| compound | case | method | remark | d(Te–O) between the attacked and leaving atoms [angstrom] | d(Te–N) between the attacked atom and the N from the molecule [angstrom] | distance between the attacking molecule's nitrogen and the transferring hydrogen [angstrom] | distance between the leaving O and the transferred H [angstrom] |
|---|---|---|---|---|---|---|---|
| glassy TeO₂ | reaction Te-O + NH3 → Te-NH2 + H-O of one molecule with one Te-O bond, at one 1.95 Å bond picked for a low transition state, with the attacked Te bonded to 4 O, and the leaving O to 2 Te at an angle of 134° to the bond, in the product | r2SCAN+rVV10 | a learned potential made the glass; other bonds change too | 2.48 | 2.00 | 3.01 | 0.99 |